First-principles data

crystal, symmetry, system, method, remark, surface energy [J/m2]
tetragonal Hf4TaN4(001) surface, "I4/m, tetragonal", 4.5 Å thick layer, WC, doubtful: it includes the strain energy of another functional's geometry, 2.03
monoclinic In3AsS3(010) surface, "Cm, monoclinic", 6.1 Å thick layer, DFT (r2SCAN), -, 0.49
monoclinic Mg5CdS6(010) surface, "C2/m, monoclinic", 5.5 Å thick layer, DFT (LDA), doubtful: it includes the strain energy of another functional's geometry, 1.22
Au3Ag3Al2, P-62m, "(10-10) surface, 18.8 Å film", PET-OMat-S (machine-learned potential), -, 0.96